{"compound": "B20Li3Mo4Nb3", "space_group": "P2/m", "method": "r²SCAN", "total magnetic moment per atom [μB per atom]": 0.00}
{"compound": "BeGe2P2", "space_group": "P-3m1", "method": "r²SCAN+rVV10", "total magnetic moment per atom [μB per atom]": 0.00}
{"compound": "Co6Ir", "space_group": "C2/c", "method": "r²SCAN", "total magnetic moment per atom [μB per atom]": 1.65}
{"compound": "IrO6Ru2", "space_group": "P42/mnm", "method": "r²SCAN", "total magnetic moment per atom [μB per atom]": 0.00}